* diffusion of the O self-interstitial along the Σ5 (310)[001] symmetric tilt grain boundary in rock-salt MgO, charge -2: DD-PBE0 (remark: the same calculation in r2SCAN missed its lab check; no finite-size charge correction) migration barrier (along [001]) 0.42 eV, migration barrier (along [1-30]) 2.74 eV, migration barrier in the easiest direction minus the bulk's 0.08 eV
* the gas-phase protolysis MoOCl3 + (CH3)2NNH2 → MoO(CH3N(CH3)NH)Cl2 + HCl: ωB97M-V//ωB97X-D3(BJ) (remark: this method missed its lab check on activation energies) activation enthalpy at 298 K (from separated reactants, doublet path) -26.8 kJ/mol
* single Ag adatom at a triangular-microfacet step edge (B step) on the (0001) face of Mg: transition-state theory on RPBE with r²SCAN+rVV10's prefactor (remark: the same calculation in r2SCAN+rVV10 missed its lab check on barriers; the adatom is metastable, as it's lower once it enters or rearranges the surface) rate per path of hopping along the step's foot (25 °C) 2.1e+08 s⁻¹, rate per path of hopping along the step's foot (100 °C) 1.2e+09 s⁻¹, rate per path of hopping along the step's foot (250 °C) 9.4e+09 s⁻¹, rate per path of hopping along the step's foot (400 °C) 2.9e+10 s⁻¹
* H-terminated 4H-SiC(000-1) with one H bonded to every topmost C, recoil ejection of Si from the surface, 0.98 nm² slab at 0 K, Si launched at 17.81 eV along the outward normal from 1.70 Å below the top atom, 4 bonds to substrate C, single run: r²SCAN molecular dynamics rise of the Si (at 54.55 fs) 3.53 Å, rise of the Si (at 78.99 fs) 4.01 Å, rise of the Si (at 111.68 fs) 4.51 Å
* Ru(EtCp) adsorbed on Ru(10-15) precovered with 11.8 O per nm², 1.35 nm² cell: RPBE//rev-vdW-DF2 (remark: the same calculation in rev-vdW-DF2 missed its lab check on clean surfaces; the search may have missed a lower arrangement of the layer) formation energy (against Ru(s), CH4(g) and H2(g)) 7.95 eV
* dried amorphous SiO2, with strained, exposed Si and 1.4 free OH per nm², C atom (bonded to 2 H, N and C; one of 4 alike) of intact adsorbed Zr(NEtMe)4, coverage 0.69 per nm²: HSE06 ΔSCF on r²SCAN+rVV10 geometries (remark: not checked against measurements; one small patch, and a learned potential made the glass; the surface is metastable, as it has a lower form; at best metastable, as a reacted form is lower) core-level C 1s binding-energy shift (relative to C bonded to 2 H, N and C in gaseous Zr(NEtMe)4) 0.40 eV
* Si(100)-(2×1), with one H on each dimer atom, then modified (added HF: 2.5 per nm²), recoil ejection of F from the surface, kick along the outward normal to the F atom, which has 1 F-Si bond to the surface and is outermost, 1.18 nm² cell at 0 K, one trajectory after a recoil of 5.077 eV, the departing fragment being the kicked atoms with any ligands that hung on them, less any that have broken away: r²SCAN molecular dynamics (remark: may be off, as the trajectory didn't conserve energy well) greatest force pulling the departing fragment back 4.32 eV/Å, rise of the departing fragment at the greatest force 1.45 Å
* amorphous In-Ga-Zn-O (In:Ga:Zn = 5:1:3), Zn atom (bonded to 4 O; 3.48 Å from the defect) at an O vacancy holding one H (charge -1; as H on metal; the missing O was bonded to 4 In; nearest metals In at 1.8 Å, In at 1.9 Å, In at 2.1 Å, In at 2.8 Å and Ga at 3.7 Å): DFT-r2SCAN (remark: such values missed their lab check; a learned potential made the glass; it may ionize in a larger cell; metals trap two of the electrons, and in HSE06 such forms are almost never as stable as charge +1; the sign means little, as η is near 1) quadrupole coupling C_Q of ⁶⁷Zn -23.1 MHz, field-gradient asymmetry η 0.97
* β-gallium oxide, complex of a nitrogen-for-oxygen substitution and an iron-for-gallium substitution (N(O)–Fe(Ga)), charge +1, spin 5/2, on the Ga site with 6 O at a mean 2.00 Å and the O site with 3 Ga at a mean 1.87 Å, about Cs symmetry, nucleus: Ga with 4 O at 1.83 to 1.86 Å, 3.34 Å from the atom with the most spin, mean of 2 alike: PBEsol on HSE06 geometries quadrupole coupling eQVzz/h of ⁶⁹Ga 15.5 MHz, net spin on the atom (in its Voronoi cell) 0.010 electrons
* α-Al2O3 [R-3c], Tc on Al's site, net spin 2 μB at charge 0 and 1 μB at charge -1: DD-r²SCAN mass-weighted displacement ΔQ between the charge states (0/-1) 1.03 amu^½ Å, largest displacement of an atom between the charge states (0/-1) 0.09 Å
* zinc-blende gallium arsenide [F-43m], tin-for-arsenic substitution (Sn(As)), 1 × 10^20 defects per cm^3, each with charge +1 and 2 unpaired electrons, no phonon scattering by free carriers: r²SCAN + T-matrix and Boltzmann transport (remark: this method missed its lab check on dopants that give free carriers; the defect's scattering is probably a little low; leaves out scattering by the defect's spin or reorientation; rough, as its electronic state depends on the k-points; sensitive to a small gap between the defect's levels) reduction of the lattice thermal conductivity at 300 K 42 %, added thermal resistivity at 300 K 17 m K/kW
* monoclinic ZrO2 [P21/c], N on O's site next to Y on Zr's site, charge -1, spin 1/2, on the O site with 4 Zr at a mean 2.21 Å, about C1 symmetry, nucleus: N with 3 Zr at 2.17 to 2.25 Å and 1 Y at 2.46 Å, part of the defect and with the most spin: DFT-HSE06 (remark: this charge is never the stable one) isotropic ¹⁴N hyperfine coupling a 16.3 MHz, axial ¹⁴N hyperfine coupling b (A∥ = a + 2b) 36.1 MHz, quadrupole coupling eQVzz/h of ¹⁴N 6.09 MHz, field-gradient asymmetry η 0.05, net spin on the atom (in its Voronoi cell) 0.823 electrons, net s spin on the atom (in its PAW sphere) 0.016 electrons
* gaseous P(OMe), name: methoxophosphorus: binary-encounter-Bethe (BEB) theory on G0W0 levels//ωB97X-D3(BJ) (remark: not checked against measurements) electron energy at the peak of the ionization cross section 72 eV
* the aqueous equilibrium [Ce(H2O)8]³⁺ + C3H6NO2⁻ ⇌ [Ce(C3H6NO2)(H2O)7]²⁺ + H2O, ligand, in any protonation state: L-alaninate: PBE0-D3(BJ)/SMD//B3LYP-D4 with no outer waters (remark: the same calculation in ωB97M-V/SMD missed its lab check; the method's mean absolute error on like measurements is 10.0 log units) log10 of the binding constant at 25 °C 10.0
* O-precovered Mo(110) (10.7 O per nm²) with adsorbed MoBr4, in-plane cell area 1.12 nm²: rev-vdW-DF2 (remark: a bond is so stretched that an adsorbate may be little more than its pieces; the layer rearranges into a higher form than its reference, and a lower one may exist; it may split as it lands; the layer has a lower arrangement that the search missed) net Bader charge on the adsorbate -0.37 e, work function change on adsorption -0.09 eV, highest harmonic wavenumber of the adsorbate 293 cm-1
* interstitial O in the near-interface region of the Al2O3/GaN(0001) system, 2.2 Å into the GaN from interface 1, the Ga face, (0001), of GaN against Al2O3, bonded to 4 Ga at charge +2, bonded to 3 Ga at charge -2: DFT-HSE06 (remark: one site in one model; includes a wider rearrangement of the stack; the defect moves or rebonds away from this site; its depth differs with its charge; this method missed its lab check) transition level above valence band of GaN (+2/+1) 0.97 eV, transition level below conduction band of GaN (+2/+1) 2.24 eV, transition level above valence band of amorphous Al2O3 (+2/+1) 1.37 eV, transition level below conduction band of amorphous Al2O3 (+2/+1) 4.07 eV, transition level above valence band of GaN (+1/0) 1.88 eV, transition level below conduction band of GaN (+1/0) 1.33 eV
* bare Cu2O(111), N atom (in C6H16NSi; bonded to 2 C and Si, and to Cu of the surface) of reacted SiH3(NiPr2) (split into C6H16NSi (on Cu and O) and H (on Cu)), coverage 0.81 per nm²: HSE06 ΔSCF on r²SCAN+rVV10 geometries (remark: its lab check passed, but had no case like this; another termination may be more stable; the surface is metastable, as it has a lower form; includes a rearrangement of the slab; other products may be lower) core-level N 1s binding energy (from the vacuum level of the adsorbate-free surface, calibrated to one measured line) 404.69 eV
* WS2 (tungsten disulfide), PKA on the W sublattice, 2H phase, S coordination 6, 150 atoms, 0 K, r2SCAN+rVV10 a and c, recoil ~3° from the direction opposite one bond, 42° from the nearest bond, polar angle 47° from c, impact parameter 1.3 Å relative to the S atom 3.8 Å ahead: r²SCAN molecular dynamics (remark: not checked against measurements) threshold displacement energy (for any lasting damage) 19.7 eV, threshold displacement energy (for a Frenkel pair, not necessarily of the struck atom) 19.7 eV
* O interstitial at SiO2/4H-SiC interfaces on the two polar faces, 2.0 Å into the amorphous SiO2 from interface 2, the C face, (000-1), of 4H-SiC against SiO2, bonded to 1 O + 1 Si at charge 0, bonded to 2 Si at charge -2: DFT-HSE06 (remark: one site in one model; its rebonding leaves an atom further out short of a bond; its depth differs with its charge) net spin moment (charge state -2) 0.00 μB, length of the O atom's shortest bond, to Si (charge state -2) 1.578 Å, intrinsic atomic orbital (IAO) charge of the O atom (charge state -2) -0.94 e
* cubic aluminum antimonide, platinum interstitial (Pt(i)): DD-RSH-CAM (remark: this charge state isn't settled) distance from the Pt atom to its nearest neighbour, Al (charge +1) 2.54 Å
* aqueous cleavage of the Si-Si bond of SiF3-SiH2CH3 (a cluster model of carbon-doped silicon) by water, pure water, 3 explicit water molecules added, via the associative pathway: r²SCAN-D4/SMD//B3LYP-D4 (remark: this method missed its lab check; a lower path may exist) Gibbs energy barrier at 25 °C (largest rise from the reactants or any minimum reached first) 110.6 kJ/mol, log10 of the Eyring rate per bond in s⁻¹ (25 °C, in pure water) -6.6
* amorphous oxide of Ga and Zn in the atomic ratio 1:1, Ga atom (bonded to 4 O; 3.20 Å from the defect) at interstitial H (charge +1; as a hydroxyl; nearest metals Ga at 2.4 Å, Zn at 2.6 Å, Zn at 2.9 Å, Ga at 3.2 Å and Zn at 3.2 Å): DFT-r2SCAN (remark: such values missed their lab check; a learned potential made the glass; includes a lasting rearrangement of the glass) quadrupole coupling C_Q of ⁷¹Ga 17.2 MHz, field-gradient asymmetry η 0.54
* amorphous Ga-Zn oxide (Ga:Zn = 5:1), Ga atom (bonded to 5 O; 3.95 Å from the defect) at interstitial H (charge +1; as a hydroxyl; nearest metals Ga at 2.4 Å, Ga at 2.4 Å, Ga at 2.6 Å, Zn at 2.7 Å and Zn at 3.1 Å): HSE06 on r²SCAN geometries (remark: such values missed their lab check; a learned potential made the glass) quadrupole coupling C_Q of ⁷¹Ga 17.8 MHz
* aqueous [TiF(OH)2(H2O)3], octahedral, doublet: ωB97M-V/SMD//B3LYP-D4 with no outer waters HOMO energy -7.588 eV, LUMO energy (may be a diffuse state) 0.562 eV, continuum solvation energy -160.9 kJ/mol, dipole moment 7.40 D
* N_O point defect close to the interface of amorphous HfO2 on amorphous InGaZn4O7, a-HfO2 side, 1.7 Å from interface 2, site with 3 Hf nearest neighbors: DFT-HSE06 (remark: one site in one model) net spin moment (charge state +5) 0.00 μB, length of the N atom's shortest bond, to O (charge state +5) 1.207 Å, intrinsic atomic orbital (IAO) charge of the N atom (charge state +5) 0.32 e
* B-niobium pentoxide, cadmium-for-niobium substitution (Cd(Nb)): DFT-HSE06 distance from the Cd atom to its nearest neighbour, O (charge -3) 2.13 Å, displacement of the Cd atom from the lattice site (charge -3) 0.08 Å
* MoN (molybdenum mononitride) [Pnma], platinum-for-nitrogen substitution (Pt(N)), chemical potentials bounded by the elemental phases or spontaneous vacancy formation, competing compounds not considered: optB86b-vdW on r²SCAN geometries (remark: not checked against measurements; the perfect host can distort, which makes this less sure) solution energy (Mo-rich, Pt from bulk Pt) 4.74 eV, solution energy (N-rich, Pt from bulk Pt) 5.82 eV
* clean ZrN(100), ordered monolayer of the phosphonic acid C6H7O3P (R-PO(OH)2 → RPO3H* + ½ H2, R = phenyl), coverage 4.77 molecules nm⁻², 2 per surface cell: r²SCAN+rVV10 on rev-vdW-DF2 geometries (remark: this kind of calculation missed its lab check; such changes were mostly too negative) change in work function on coating 0.09 eV
* a-Na2Si2O5, reaction Na-O + HF → Na-F + H-O of one molecule with one Na-O bond, one 2.55 Å bond, chosen for its low-lying saddle point, between the attacked Na (bonded to 5 O) and the leaving O (bonded to 1 Si and 3 Na, at 84°, 89° and 161° to the bond): rev-vdW-DF2 on r²SCAN+rVV10 geometries (remark: the same calculation in r2SCAN+rVV10 missed its lab check on reaction energies; a learned potential made the glass; other bonds change too; the search is unsure in glasses with a metal; the molecule falls apart with no barrier; the attacked bond doesn't fully break) reaction energy (from the free gas and the empty glass, negative if favourable) -1.63 eV
* O vacancy near the interface of SiO2 on Si-strained Si0.75Ge0.25(001), 5.7 Å into the amorphous SiO2 from interface 1, total charge +1, reaction: Si-H-Si → Si-Si + H on a nearby anion: r²SCAN + transition-state theory with a kT/h prefactor (remark: one path at one site in one model; the products have a lower arrangement; not checked against measurements) log10 of the zero-point-corrected reverse rate per second (at 125 °C) -3.1, log10 of the zero-point-corrected reverse rate per second (at 400 °C) 3.7
* ZrSi2 (zirconium disilicide) [Cmcm], unsupported (010) film with a thickness of 3.22 nm, made, 21 atomic layers thick, Si surface and Zr subsurface layers on each side, 2.14 Å apart before relaxation: DFT-r2SCAN relaxed interlayer spacing (layers 1 and 2 from the top) 2.236 Å, relaxed interlayer spacing (layers 2 and 3 from the top) 0.660 Å, relaxed interlayer spacing (layers 3 and 4 from the top) 1.585 Å
* 2-atom Nb cluster on a free-standing MoS2 monolayer with 1/16 of the top-layer S atoms removed, lowest-energy geometry found, no chemical reaction with the support: r²SCAN+rVV10 (remark: this method missed its lab check; each separated part has a vacancy of its own; rests on an intact structure that is metastable against reacting with the surface; the flat form isn't level) binding energy per atom against isolated adatoms (positive if bound) -0.54 eV, energy to detach one atom as an isolated adatom -1.08 eV